First-principles data

Pt substituting for Cu in L12 AuCu3 (space group Pm-3m) (1 in 24) was studied in r²SCAN, where its density of states within about 0.4 eV of the Fermi energy equals 0.280 states/eV per atom. Within r²SCAN, a (11$\bar{2}$0) slab of IrRhCoCu intermetallic (space group P3m1, trigonal) (film thickness 6.6 Å) is found to have a magnetic moment per atom of 0.91 μ_B/atom. Within HSE, a (101) slab of YCu$_{4}$Zn$_{2}$ intermetallic (space group I4/mmm, tetragonal) (film thickness 11.6 Å) (remark: doubtful: it includes the strain energy of another functional's geometry) is found to have an E$_{surf}$ of 1.42 J/m^2. Within HISS, the (10-10) surface of Hf6NO (space group R-3) (8.0 Å film) is found to have a theoretical band gap E$_{g}$ of 0.00 eV. A two-dimensional (2D) nanosheet of SnMoS$_{3}$Se (space group C2/m, monoclinic) (1 monolayer) was studied in HISS (remark: doubtful), where its IP equals 6.39 eV. A (11$\bar{2}$0) slab of scandium indium selenide (ScInSe$_{2}$) (space group R3m, rhombohedral) (film thickness 9.6 Å) was studied in GGA-PBEsol, where its IP equals 4.82 eV. Within r²SCAN, a (11$\bar{2}$0) slab of Co$_{2}$AgCu intermetallic (space group R$\bar{3}$m, rhombohedral) (film thickness 7.7 Å) is found to have a workfunction of 4.20 eV. A (100) slab of LiMgBN$_{2}$ (space group I$\bar{4}$m2, tetragonal) (film thickness 11.3 Å) was studied in rMS-RPBEl (remark: doubtful: it includes the strain energy of another functional's geometry), where its E$_{surf}$ equals 0.62 J/m^2. Within LDA, the (0001) surface of Fe2Al (space group P-3m1) (12.7 Å film) is found to have an E$_{surf}$ of 3.19 J/m^2. A (11$\bar{2}$0) slab of rubidium iridium telluride (RbIrTe$_{2}$) (space group R$\bar{3}$m, rhombohedral) (film thickness 4.1 Å) was studied in r²SCAN (remark: doubtful), where its workfunction equals 3.44 eV. A zinc-on-silicon substitution (ZnSi) in iron monosilicide (space group Pm$\bar{3}$m, cubic) (1 in every 16 substituted) was studied in HSE03 (remark: doubtful: the average over energy may be far from the value at the Fermi level itself, and can even change the other way), where its density of states within about 0.4 eV of the Fermi energy equals 0.107 states/eV per atom. Bi$_{4}$S$_{3}$OTe$_{2}$ (space group C222, orthorhombic) was studied in r²SCAN, where its formation enthalpy equals -0.29 eV per atom. Within r2SCAN+D3(BJ), In$_{4}$Ga$_{2}$Se$_{5}$S (space group P3m1, trigonal) is found to have an a of 3.904 Å and a c of 24.81 Å. A neutral oxygen vacancy (VO) (5-fold site) in magnesium nickel oxide (Mg$_{6}$NiO$_{8}$) (space group Fm$\bar{3}$m, cubic) (simulation box of 60 atoms) was studied in r²SCAN, where its average nearest-neighbor outward relaxation at the defect site equals 0.073 Å and its maximum displacement of a host atom from its unrelaxed position equals 0.231 Å. Within HSE, a (11$\bar{2}$0) slab of copper iron antimonide (CuFeSb) (space group R3m, rhombohedral) (film thickness 8.1 Å) is found to have a density of states within about 0.2 eV of the Fermi energy of 0.234 states/eV per atom, a spin polarization near the Fermi level of 47.80 % and a largest local magnetic moment (spin contribution) of 3.292 Bohr magnetons. Within GGA-PBEsol, scandium gallium aluminum nitride (ScGa$_{2}$AlN$_{4}$) (space group Pm, monoclinic) is found to have an average ε$_{∞}$ of 5.867 and a polarization-averaged long-wavelength refractive index of 2.422. V$_{8}$Co$_{3}$Pd$_{9}$ intermetallic (space group Cm, monoclinic) was studied in r²SCAN (remark: doubtful), where its magnetic moment per atom equals 0.57 μ_B/atom. Within r²SCAN, a germanium-on-gallium substitution (GeGa) (site 2 of 4) in Ga$_{4}$Al$_{2}$P$_{3}$Sb$_{3}$ (space group P3m1, trigonal) (1 in every 12 substituted) (remark: doubtful) is found to have a ΔE$_{sub}$ of 1.19 eV. A (100) slab of lead dioxide (space group Pnma, orthorhombic) (film thickness 16.3 Å) was studied in r²SCAN, where its IP equals 7.16 eV. InFe3Ir4O14 (space group R-3m) was studied in PET-OMat-S (machine-learned potential) (remark: not the ground state), where its G$_{VRH}$ equals 81.18 GPa, its Hill Young's modulus E$_{H}$ equals 168.3 GPa, its frequency of the highest optical mode at Γ in the computed cell equals 743.7 cm⁻¹, its ν$_{VRH}$ equals 0.036, its longitudinal acoustic velocity (polycrystalline average) equals 4.401 km s⁻¹ and its transverse sound velocity v$_{t}$ of the polycrystalline aggregate equals 3.053 km s⁻¹. Ga$_{5}$N$_{2}$PAs$_{2}$ (space group R3m, rhombohedral) was studied in GGA-PBEsol (remark: without LO-TO splitting), where its highest-frequency Γ mode without LO–TO splitting equals 600 cm⁻¹. A (100) slab of Cs$_{2}$IrClBr$_{5}$ (space group I4mm, tetragonal) (film thickness 3.7 Å) was studied in r2SCAN+D3(BJ)-ATM, where its IP equals 5.94 eV. A neutral oxygen vacancy (VO) (site 2 of 7) in lithium indium diphosphate (space group P2$_{1}$, monoclinic) (supercell size: 44 atoms, reference: pure elements) was studied in r²SCAN, where its defect formation enthalpy ΔH$_{f}$ equals 4.55 eV. A (100) slab of Mg$_{4}$CuZn intermetallic (about 13 Å thick, with indium in place of the outermost magnesium) was studied in optPBE-vdW, where its density of states within about 0.2 eV of the Fermi energy equals 0.396 states/eV per atom.